r2SCAN predicts that Pt8Y2P in Amm2, No. 38 has a bare plasma frequency ω_pl of 3.65 eV, a Fermi-surface rms average of v_F of 4.92 ×10⁵ m/s, a figure of merit ρ_0λ of 19.3 ×10⁻¹⁶ Ω m², a minimum plasma frequency of 3.26 eV, a largest intraband plasma frequency of 4.12 eV and a figure of merit ρλ along the optimal transport axis of 14.6 ×10⁻¹⁶ Ω m².
r2SCAN predicts that FrPtIO6 in P312 has a basal-plane hole effective mass of 10 mₑ and a hole mass parallel to the c-axis of 29 mₑ.
r2SCAN predicts that ZnKFr2F6 in Fm-3m, No. 225 has an EFG V_zz (Fr) of 0.00 ×10²¹ V/m², an EFG V_zz (K) of 0.00 ×10²¹ V/m², an EFG V_zz (Zn) of 0.00 ×10²¹ V/m², an EFG V_zz (F) of 12.6 ×10²¹ V/m² and a fluorine electric field gradient (EFG) asymmetry parameter of 0.00.
r2SCAN predicts that Au4Sb in I4/m has a NN Au–Au separation of 2.94 angstrom and a closest Au–Sb contact distance of 3.00 angstrom.